{"compound": "N at the Σ17 (530)[001] symmetric tilt grain boundary in bcc W", "system": "1.14 solute atoms per nm²", "method": "RPBE", "remark": "the same calculation in r2SCAN missed its lab check", "segregation energy at the most stable site, relative to the most stable site in bulk W (negative = bound) [eV]": -2.37}